At the LDA level, a 2D form of In2Te3 (under an in-plane biaxial strain of +1.5%) shows a mean distance to the closest neighbouring atom of 2.898 Å, a separation of the outermost nuclei along the surface normal of 6.850 Å, a shortest center-to-vertex distance in the Te coordination polyhedron of 2.845 Å and a maximum first-shell bond length around tellurium of 3.109 Å.
At the PBE level, AlCu2InO4 (#10) (at the lattice parameters of ScCu2InO4) shows a mean distance to the closest neighbouring atom of 1.957 Å and an average Al-site bond length (6 nearest neighbors) of 2.058 Å.
At the PBEsol level, a sheet of HfSnS4 shows a mean distance to the closest neighbouring atom of 2.540 Å, a separation of the outermost nuclei along the surface normal of 2.925 Å, a unit-cell parameter a of 3.612 Å, a cell length b of 6.342 Å and an average Hf-site bond length (6 nearest neighbors) of 2.549 Å.
At the PBE level, a sheet of Mo2SeS3 (+1.6% biaxial strain in its plane) shows a mean distance to the closest neighbouring atom of 2.443 Å, a separation of the outermost nuclei along the surface normal of 3.424 Å, a shortest center-to-vertex distance in the Se coordination polyhedron of 2.554 Å and a maximum first-shell bond length around selenium of 2.557 Å.
At the PBEsol level, Zn7SSe6 (#44) (+2.4% [100] uniaxial strain, lateral dimensions fixed) shows a mean distance to the closest neighbouring atom of 2.421 Å, a shortest center-to-vertex distance in the S coordination polyhedron of 2.343 Å and a maximum first-shell bond length around sulfur of 2.391 Å.
According to PBEsol, PbSi3C2Ge2 (#156) (at the lattice parameters of HfSi3C2Ge2) has a mean distance to the closest neighbouring atom of 2.093 Å and an average Pb-site bond length (10 nearest neighbors) of 3.055 Å.
At the PBE level, ordered Hf0.5Ti0.5O2 (#11) (at the lattice parameters of HfZrO4) shows a mean distance to the closest neighbouring atom of 1.957 Å and an average Ti-site bond length (4 nearest neighbors) of 1.930 Å.
According to PBEsol, RbH8ScN4 (P4/n) (on the lattice of RbH8AlN4) has a mean distance to the closest neighbouring atom of 1.243 Å and an average Sc-site bond length (4 nearest neighbors) of 2.063 Å.
At the PBE+D3(BJ) level, ZrSnS4 (#10) (+2% [001] uniaxial strain, lateral dimensions fixed) shows a mean distance to the closest neighbouring atom of 2.559 Å, a shortest center-to-vertex distance in the S coordination polyhedron of 2.556 Å and a maximum first-shell bond length around sulfur of 2.661 Å.
At the PBEsol level, ordered Sn1.5Ge0.5C (#186) (+3% biaxial strain in (11-20), no Poisson relaxation) shows a mean distance to the closest neighbouring atom of 2.297 Å, a shortest center-to-vertex distance in the Ge coordination polyhedron of 2.562 Å and a maximum first-shell bond length around germanium of 2.748 Å.
According to PBEsol, NiAsSe (#71) (at the lattice parameters of NiAsTe) has a mean distance to the closest neighbouring atom of 2.383 Å and an average Se-site bond length (2 nearest neighbors) of 2.312 Å.
According to PBEsol, In2PbP2 (#63) (at the lattice parameters of Au2PbP2) has a mean distance to the closest neighbouring atom of 2.510 Å and an average In-site bond length (2 nearest neighbors) of 2.651 Å.
At the PBEsol level, ilmenite CdSnO3 (+3% biaxial strain in (10-10), no Poisson relaxation) shows a mean distance to the closest neighbouring atom of 2.126 Å, a shortest center-to-vertex distance in the O coordination polyhedron of 2.084 Å and a maximum first-shell bond length around oxygen of 2.289 Å.
According to PBE, GeSi9 (R3m) (+2% uniaxial strain along [1-100], other dimensions held) has a mean distance to the closest neighbouring atom of 2.379 Å, a shortest center-to-vertex distance in the Ge coordination polyhedron of 2.407 Å and a maximum first-shell bond length around germanium of 2.432 Å.
According to PBE, ZrSiO4 (Cmmm) (on the lattice of GeSiO4) has a mean distance to the closest neighbouring atom of 1.760 Å and an average Zr-site bond length (6 nearest neighbors) of 1.980 Å.
According to PBE, rock-salt MgO (+3% [111] uniaxial strain, lateral dimensions fixed) has a mean distance to the closest neighbouring atom of 2.148 Å, a shortest center-to-vertex distance in the Mg coordination polyhedron of 2.148 Å and a maximum first-shell bond length around magnesium of 2.148 Å.
At the PBEsol level, NiTa2O6 (#2) (+2% biaxial strain in (001), no Poisson relaxation) shows a mean distance to the closest neighbouring atom of 1.850 Å, a shortest center-to-vertex distance in the Ta coordination polyhedron of 1.775 Å and a maximum first-shell bond length around tantalum of 2.299 Å.
According to PBEsol, Cu3Zn2Al5 (#8) (+2.4% [001] uniaxial strain, lateral dimensions fixed) has a mean distance to the closest neighbouring atom of 2.495 Å, a shortest center-to-vertex distance in the Zn coordination polyhedron of 2.491 Å and a maximum first-shell bond length around zinc of 2.832 Å.
According to PBEsol, MnFePtCo (#99) (+2.4% biaxial strain in (100), no Poisson relaxation) (remark: doubtful) has a mean distance to the closest neighbouring atom of 2.519 Å, a shortest center-to-vertex distance in the Co coordination polyhedron of 2.431 Å and a maximum first-shell bond length around cobalt of 2.815 Å.
At the PBE level, RbCdF3 (Pm-3m) (on the lattice of CsCdF3) shows a mean distance to the closest neighbouring atom of 2.468 Å and an average Rb-site bond length (12 nearest neighbors) of 3.223 Å.
According to PBEsol, alpha-PbF2 (#62) (+1% biaxial strain in (010), no Poisson relaxation) has a mean distance to the closest neighbouring atom of 2.419 Å, a shortest center-to-vertex distance in the Pb coordination polyhedron of 2.401 Å and a maximum first-shell bond length around lead of 2.637 Å.
At the PBE level, ScGaAlN3 (#156) (at the lattice parameters of ScInAlN3) shows a mean distance to the closest neighbouring atom of 2.195 Å and an average Ga-site bond length (6 nearest neighbors) of 2.231 Å.
At the r2SCAN level, Hf4C3Si (P63/mmc) (on the lattice of Ta4C3Si) shows a mean distance to the closest neighbouring atom of 2.251 Å and a first-shell ⟨d⟩ at the Hf site of 2.225 Å.
According to PBE, zinc-blende AlAs (+1% biaxial strain in (001), no Poisson relaxation) has a mean distance to the closest neighbouring atom of 2.499 Å, a shortest center-to-vertex distance in the As coordination polyhedron of 2.499 Å and a maximum first-shell bond length around arsenic of 2.499 Å.